Calculated properties

| compound | symmetry | functional | mean density of states in a window of roughly ±0.4 eV centred on E<sub>F</sub> [states/eV per atom] |
|---|---|---|---|
| La2Pd2Cu | C2/m | r2SCAN meta-GGA | 0.715 |
| Sc<sub>2</sub>ZrS<sub>3</sub> | P6<sub>3</sub>/mmc | r2SCAN+SOC | 0.441 |